DFT results

r²SCAN run on RuBi2 (C2/m) finished: minimum pair distance r_min around Ru sites = 2.712 Å